Simulation summary

Calculations on Sn5Ge2Si5 [P3m1] with HISS yield a density of electronic states g(E) within roughly 0.4 eV on either side of the Fermi level of 0.023 states/eV per atom.

Calculations on In7N2P3As2 [Cm] with PBEsol yield a bulk modulus B0 of 74 GPa.

Calculations on BeK2Rb2As2 [R-3m] with PET-OMAD-S (machine-learned potential) yield a bulk modulus B0 of 15 GPa.

With r2SCAN, we obtain for a substitutional Re impurity at the Ta site in M-type TaGdO4 (dopant: Re, 12.5%) a net μ_spin per cell of 58 Bohr magnetons and a maximum site-projected spin moment of 6.938 Bohr magnetons.

With PBEsol, we obtain for a substitutional Ag impurity at the Ir site (next to 4 Ir and 4 Ni) in Ni5Ir5La2 [Pmmm] (dopant: Ag, 20%) a density of electronic states g(E) within roughly 0.4 eV on either side of the Fermi level of 1.044 states/eV per atom.

With PET-MAD-S 1.6 (machine-learned potential), we obtain for a substitutional Ga impurity at the In site in InLa4Te3 [I4/mmm] (1 of 4 replaced) a substitutional energy of -0.4 eV.

With HISS, we obtain for the (110) surface of In2Ag2GeO6 [C2/m] (film thickness 9.4 Å) an electron affinity χ of 3.4 eV.

With PBEsol, we obtain for the (11-20) surface of ZnRh2Ba [R3m] (film thickness 4.4 Å) a surface energy γ of 1.3 J/m^2.